Calculated properties

The (100) surface of orthorhombic Cu2GeSe3 in Imm2 (6.0 Å film) was studied in r²SCAN, where its mean nearest-neighbour distance equals 2.352 Å, its film thickness measured between the outermost atomic centers equals 4.485 Å and its closest atom–atom distance equals 2.329 Å.
The (010) surface of HfSiO4 in Cmmm (9.8 Å film) was studied in GGA-PBEsol, where its mean nearest-neighbour distance equals 1.860 Å, its film thickness measured between the outermost atomic centers equals 8.915 Å and its closest atom–atom distance equals 1.737 Å.